Q: What does PBE+D3(BJ) give for LaBiAl2O6 [R32] (ε_biax = +1.5% in the (0001) plane)?
A: The calculated direct gap Eg,dir is 2.621 eV.

Task: estimate the GGA-PBE result for VWC2 [P-6m2].
Answer: DOS(EF) 0.536 states/eV per atom, average electron speed at the Fermi level 4.733 10⁵ m/s, G_Hill 104.2 GPa, Young's modulus (Voigt–Reuss–Hill average) 277.5 GPa, νH 0.332 and polycrystalline P-wave velocity 6.636 km s⁻¹

Q: What does GGA-PBE give for BiFeO2S [P4mm] (remark: not the ground state)?
A: The E_form is -0.89 eV/atom.

Q: What does PET-MAD-S 1.6 (machine-learned potential) give for Au2Ga2SeTe3 [Fmm2] (remark: doubtful: it relaxed to a cell whose proportions differ from the given one's by over 8%)?
A: The E_form is -0.01 eV/atom.

Task: estimate the GGA-PBE result for NaLiNi2O4 [C2/m] (ε_biax = +2% in the (001) plane).
Answer: a-axis lattice constant 10.27 Å, b-axis length 2.891 Å, density 4.526 g/cm³, avg. NN distance rNN 2.017 Å, shortest Li–neighbor distance in the first coordination shell 2.237 Å and maximum first-shell bond length around lithium 2.265 Å

Task: estimate the GGA-PBE result for Bi3Sb5 [Cm].
Answer: calculated energy gap 0.00 eV

Task: estimate the PW91 result for Ta3W2C5 [Immm] (+1% biaxial strain in the (001) plane).
Answer: D(E) averaged from about 0.2 eV below to about 0.2 eV above EF 0.415 states/eV per atom

Q: What does GGA-PBE give for HgTe [P3221] (-0.5% biaxial strain in the (0001) plane)?
A: The out-of-plane strain normal to (0001) is 0.222 %.

Task: estimate the LDA (VWN) result for InVTe4 [P2_1/m] (in the ferromagnetic phase).
Answer: D(E) averaged from about 0.4 eV below to about 0.4 eV above EF 0.667 states/eV per atom, near-EF spin polarization 20.75 % and largest local spin magnetic moment μ_spin 1.303 μB

Task: estimate the PBE+D3(BJ) result for Hf5S6Se2Te2 [Cm].
Answer: a-axis lattice constant 21.88 Å, b-axis length 3.671 Å, lattice parameter c 9.219 Å, density 6.917 g/cm³, avg. NN distance rNN 2.585 Å and β (conventional cell) 103.8 degrees

Task: estimate the GGA-PBEsol result for an atomically thin sheet of BiScSeTe2 (uniaxially strained by +4.8% along a shortest lattice vector, transverse dimensions unchanged).
Answer: calculated energy gap 0.71 eV

Q: What does r²SCAN give for RbLaS2 [R-3m] (uniaxial [0001] strain of -0.8%)?
A: The directionally averaged hole effective mass (harmonic mean) is 0.736 mₑ.

Q: What does PET-OMAD-S (machine-learned potential) give for CdZnSSe [P3m1] (at 2 GPa) (remark: without LO-TO splitting)?
A: The highest-frequency Γ mode without LO–TO splitting is 329 cm-1.

Task: estimate the PET-MAD-S 1.6 (machine-learned potential) result for HfWSe5 [I4mm] (remark: without LO-TO splitting).
Answer: highest-frequency Γ mode without LO–TO splitting 313 cm-1

Q: What does GGA-PBEsol give for HfTa3C2N2 [P3m1]?
A: The calculated energy gap is 0.00 eV.

Task: estimate the PET-MAD-S 1.6 (machine-learned potential) result for WRuO4 [Cmmm] (ε_biax = -1% in the (010) plane).
Answer: average volume per atom 10.7 Å³ per atom

Task: estimate the GGA-PBEsol result for Ti3CN2 [P-3m1].
Answer: E_form -1.64 eV/atom

Q: What does GGA-PBE give for TiW [Pm-3m] (ε_biax = -0.5% in the (001) plane)?
A: The average volume per atom is 16.0 Å³ per atom.

Q: What does GGA-PBE give for α-NiS?
A: The a-axis lattice constant is 3.449 Å, the lattice parameter c is 5.192 Å, the density is 5.634 g/cm³, the avg. NN distance rNN is 2.377 Å, the shortest Ni–neighbor distance in the first coordination shell is 2.377 Å and the maximum first-shell bond length around nickel is 2.596 Å.
Experimentally, it has a = 9.616 Å (hexagonal) and a density of 5.5 g/cm³ (NiAs type).

Task: estimate the GFN1-xTB (tight binding) result for InGa3Al2P2As4 [P1] (+2% strain along the [100] axis, no transverse cell relaxation).
Answer: strain energy Es 3.065 meV per atom and uniaxial normal stress (compression negative) 2.115 GPa

Task: estimate the optB88-vdW result for HfTi2SiO8 [P2/m].
Answer: calculated direct gap Eg,dir 1.683 eV

Task: estimate the GGA-PBEsol result for Cu2AuSn [Fm-3m].
Answer: average volume per atom 15.5 Å³ per atom

Task: estimate the rSCAN result for cubic HfO2.
Answer: directionally averaged hole effective mass (harmonic mean) 0.708 mₑ

Task: estimate the GGA-PBE result for Sn4Hf3GeN8 [Pm] (ε_biax = +0.5% in the (100) plane).
Answer: directionally averaged hole effective mass (harmonic mean) 0.610 mₑ

Task: estimate the GGA-PBEsol result for scrutinyite (PbO2) (+2% (100) biaxial strain, out-of-plane dimension fixed).
Answer: strain energy Es 6.549 meV per atom and avg. in-plane stress (+ = tension) 4.210 GPa

Task: estimate the PBE+D3(BJ) result for PbSiAs2 [R3m] (ε_biax = -0.75% in the (0001) plane) (remark: without LO-TO splitting).
Answer: highest-frequency Γ mode without LO–TO splitting 432 cm-1

Q: What does rev-vdW-DF2 give for TaMoSTe3 [P3m1] (-3.6% strain along the [1-100] axis, no transverse cell relaxation)?
A: The avg. NN distance rNN is 2.633 Å, the shortest S–neighbor distance in the first coordination shell is 2.447 Å and the maximum first-shell bond length around sulfur is 2.479 Å.

Task: estimate the GGA-PBE result for Si5C4Ge [I-4] (ε_biax = -1% in the (001) plane) (remark: without LO-TO splitting).
Answer: highest-frequency Γ mode without LO–TO splitting 769 cm-1

Q: What does HSE03 give for BaSr2Ti3O9 [P4/mmm] (ε_biax = -1.6% in the (001) plane)?
A: The calculated direct gap Eg,dir is 3.211 eV.

Task: estimate the GGA-PBE result for zinc blende BeO (ε_biax = +1.6% in the (111) plane).
Answer: strain energy Es 5.466 meV per atom and avg. in-plane stress (+ = tension) 7.980 GPa

Q: What does rigid-ion Morse (force field) give for Ni4TiGeO8 [F-43m] (remark: not the ground state; without LO-TO splitting)?
A: The highest-frequency Γ mode without LO–TO splitting is 865 cm-1.

Task: estimate the GGA-PBE result for CuBiO3 [R-3c].
Answer: average volume per atom 13.7 Å³ per atom